Q: What does rev-vdW-DF2//r2SCAN+rVV10 give for the reaction O-H* + RuO4 → O-RuO3(OH)* at a full inhibitor layer of acetic acid (bound by AcOH + OH* → C2H3O2* + H2O; 3.4 per nm²) on amorphous SiO2 film surface with an areal OH density of 4.1/nm² (1.45 nm² supercell) (remark: not checked against measurements; one patch of a glass that a learned potential made; the slab has a lower form)?
A: The transition-state energy (relative to the separated reactants) is 1.36 eV, the activation barrier (from the adsorbed state) is 1.79 eV, the shift of the transition-state energy by the inhibitor (inhibited less uninhibited surface, each at its best site) is 0.65 eV and the reaction energy (from the separated reactants to the adsorbed products) is 1.22 eV.